Simulation summary

According to r2SCAN meta-GGA, La4NiGa12 (Im-3m) has a nearest-neighbour bond length d(Ni–Ga) of 2.58 Å, a d_NN(Ga–Ga) of 2.89 Å and a nearest-neighbour bond length d(La–Ga) of 3.13 Å.
At the r2SCAN meta-GGA level, Cm5Re2O12 (C2/m) shows a nearest-neighbour bond length d(Re–O) of 1.96 Å and a closest curium–oxygen separation of 2.32 Å.
According to r2SCAN meta-GGA, Ga4O3(BO3)2 (C2/m) has a nearest-neighbour bond length d(B–O) of 1.38 Å and a nearest-neighbour bond length d(Ga–O) of 1.77 Å.
At the r2SCAN meta-GGA level, La2TiPt3Si4 (P-4m2) shows a nearest-neighbour bond length d(Pt–Si) of 2.44 Å, a nearest-neighbour bond length d(Ti–Si) of 2.57 Å and a nearest-neighbour bond length d(La–Si) of 3.24 Å.
At the r2SCAN+rVV10 level, C14H16CdN2O6 (P21/c) shows a nearest-neighbour bond length d(H–O) of 0.97 Å, a nearest-neighbour bond length d(H–C) of 1.08 Å, a nearest-neighbour bond length d(C–O) of 1.26 Å, a nearest-neighbour bond length d(N–C) of 1.33 Å, a d_NN(C–C) of 1.39 Å and a nearest-neighbour bond length d(Cd–O) of 2.29 Å.
At the r2SCAN+rVV10 level, C19H16N2O2S (P-1) shows a nearest-neighbour bond length d(C–H) of 1.08 Å, a nearest-neighbour bond length d(C–O) of 1.20 Å, a nearest-neighbour bond length d(C–N) of 1.31 Å, a d_NN(C–C) of 1.37 Å and a nearest-neighbour bond length d(C–S) of 1.73 Å.
According to r2SCAN meta-GGA, Lu2ReC2 (Pnma) has a nearest-neighbour bond length d(Re–C) of 1.92 Å and a nearest-neighbour bond length d(Lu–C) of 2.43 Å.
At the r2SCAN meta-GGA level, SrIrAs2 (Cmcm) shows a nearest-neighbour bond length d(Ir–As) of 2.43 Å and a nearest-neighbour bond length d(Sr–As) of 3.25 Å.
According to r2SCAN meta-GGA, Li2Sr2Al(PO4)3 (P21/c) has a nearest-neighbour bond length d(P–O) of 1.52 Å, a nearest-neighbour bond length d(Al–O) of 1.84 Å, a nearest-neighbour bond length d(Li–O) of 1.89 Å and a nearest-neighbour bond length d(Sr–O) of 2.54 Å.
At the r2SCAN meta-GGA level, Y3MnGa3Ge2 (P-62m) shows a nearest-neighbour bond length d(Mn–Ga) of 2.66 Å, a nearest-neighbour bond length d(Ga–Ge) of 2.75 Å and a nearest-neighbour bond length d(Y–Mn) of 2.90 Å.
According to r2SCAN+rVV10, C14H8Cl2N2O (P-1) has a nearest-neighbour bond length d(C–H) of 1.08 Å, a nearest-neighbour bond length d(C–N) of 1.30 Å, a nearest-neighbour bond length d(C–O) of 1.34 Å, a d_NN(C–C) of 1.38 Å and a nearest-neighbour bond length d(C–Cl) of 1.73 Å.
At the r2SCAN meta-GGA level, Gd3Pt5 (P-62m) shows a d_NN(Pt–Pt) of 2.74 Å and a nearest-neighbour bond length d(Gd–Pt) of 2.95 Å.
At the r2SCAN+rVV10 level, Ba2Mg2Sb3 (C2/m) shows a nearest-neighbour bond length d(Mg–Sb) of 2.82 Å, a d_NN(Sb–Sb) of 2.86 Å and a nearest-neighbour bond length d(Ba–Sb) of 3.47 Å.
According to r2SCAN meta-GGA, Sc6Zn23Ge (Fm-3m) has a d_NN(Zn–Zn) of 2.51 Å and a nearest-neighbour bond length d(Sc–Ge) of 2.63 Å.
At the r2SCAN meta-GGA level, LaVOTe2 (C2/m) shows a nearest-neighbour bond length d(V–O) of 2.05 Å, a nearest-neighbour bond length d(La–O) of 2.43 Å and a nearest-neighbour bond length d(V–Te) of 2.73 Å.
At the r2SCAN meta-GGA level, VCrRu (Amm2) shows a d_NN(Cr–Cr) of 2.48 Å and a nearest-neighbour bond length d(V–Ru) of 2.53 Å.
According to r2SCAN meta-GGA, Hf4IrPt3 (Pmm2) has a nearest-neighbour bond length d(Hf–Ir) of 2.66 Å and a nearest-neighbour bond length d(Hf–Pt) of 2.71 Å.
At the r2SCAN meta-GGA level, MoRh5 (Cmmm) shows a nearest-neighbour bond length d(Mo–Rh) of 2.64 Å and a d_NN(Rh–Rh) of 2.65 Å.
At the r2SCAN meta-GGA level, SrCu2P4 (I4/mmm) shows a d_NN(P–P) of 2.23 Å, a nearest-neighbour bond length d(Cu–P) of 2.28 Å and a nearest-neighbour bond length d(Sr–P) of 3.28 Å.
According to r2SCAN+U, Ti7Cl16 (P21/c) has a nearest-neighbour bond length d(Ti–Cl) of 2.41 Å.
At the r2SCAN meta-GGA level, La4Pt2In (Pbam) shows a nearest-neighbour bond length d(La–Pt) of 2.90 Å and a nearest-neighbour bond length d(La–In) of 3.25 Å.
At the r2SCAN meta-GGA level, Sc9HfZr2 (P4/mmm) shows a d_NN(Sc–Sc) of 3.23 Å, a nearest-neighbour bond length d(Sc–Zr) of 3.23 Å and a nearest-neighbour bond length d(Sc–Hf) of 3.25 Å.
At the r2SCAN meta-GGA level, La5AuSn3 (P63/mcm) shows a nearest-neighbour bond length d(La–Au) of 3.14 Å and a nearest-neighbour bond length d(La–Sn) of 3.31 Å.
At the r2SCAN meta-GGA level, InGa4 (I4/mmm) shows a d_NN(Ga–Ga) of 2.49 Å and a nearest-neighbour bond length d(In–Ga) of 3.25 Å.